Ni2CuZn (110) in No. 225, 8.0 Å thick film by DFT (PBEsol) (remark: doubtful) -> density of states within about 0.2 eV of the Fermi energy 0.563 states/eV per atom